Computed values

compound; system; theory; remark; BDE(0 K) [eV]
vapor-phase elimination of atomic O from TeO2Cl to give TeOCl; -; B2GP-PLYP-D3(BJ)//ωB97X-D3(BJ); not checked against measurements; 2.23
gas-phase dissociation ZnMe2(NCMe) → ZnMe(NCMe) + CH3; NCMe: acetonitrile; PBE0-D3(BJ)//ωB97X-D3(BJ); not checked against measurements; 2.91
the gas-phase dissociation GeHEt → GeH + C2H5; -; CCSD(T)//ωB97X-D3(BJ); not checked against measurements; 2.54
vapor-phase Al(CF3) splitting into one aluminum atom and CF3; -; ωB97M-V//ωB97X-D3(BJ); not checked against measurements; 3.21
vapor-phase elimination of atomic H from AlH2(PH3) to give AlH(PH3); -; ωB97M-V//ωB97X-D3(BJ); not checked against measurements; 2.23
gas-phase dissociation MoO2Cl(OiPr) → MoO2Cl + OiPr; -; r2SCAN-D4//ωB97X-D3(BJ); not checked against measurements; 4.32
vapor-phase elimination of atomic Cl from IrCl3Br to give IrCl2Br; -; ωB97M-V//ωB97X-D3(BJ); "not checked against measurements; a ground state's spin is unsure"; 2.06
vapor-phase elimination of atomic O from OCH3 to give CH3; parent molecule: methoxy radical; ωB97M-V//ωB97X-D3(BJ); not checked against measurements; 3.94
the gas-phase dissociation SiMe2(NH2) → SiMe2 + NH2; -; PBE0-D3(BJ)//ωB97X-D3(BJ); not checked against measurements; 3.54
Rh(CO)(N2)(g) dissociating to Rh(N2)(g) and CO(g); -; r2SCAN-D4//ωB97X-D3(BJ); not checked against measurements; 2.39
the gas-phase dissociation SnHBr → SnBr + H; -; ωB97M-V//ωB97X-D3(BJ); not checked against measurements; 2.49
vapor-phase elimination of atomic F from CHF2O to give HCOF; parent molecule: difluoromethoxy radical; B2GP-PLYP-D3(BJ)//ωB97X-D3(BJ); not checked against measurements; 1.01
vapor-phase elimination of atomic O from ReO2F to give ReOF; -; PBE0-D3(BJ)//ωB97X-D3(BJ); not checked against measurements; 6.76
the gas-phase dissociation ScMe → Sc + CH3; -; PBE0-D3(BJ)//ωB97X-D3(BJ); not checked against measurements; 2.35
the gas-phase dissociation BH2(NEtMe) → BH2 + NEtMe; -; CCSD(T)//ωB97X-D3(BJ); not checked against measurements; 5.64
the gas-phase dissociation RuMeCl2 → RuCl2 + CH3; -; CCSD(T)//ωB97X-D3(BJ); not checked against measurements; 1.91